Calculations on Nb substituting for Ti in NiAs-type TiSe (space group P63/mmc) (1 in 18) with SevenNet-0 (machine-learned potential) yield a substitution energy of 0.9 eV.

Calculations on B31 NiSi with MACE-MPA-0 (machine-learned potential) yield an E_f of -0.5 eV/atom. As measured, it has a formation enthalpy of -86.1 kJ/mol (298 K).